Computed values

AlIn2N2P [P3m1] by DFT-PBEsol (remark: without LO-TO splitting) → highest zone-center phonon frequency 717 cm-1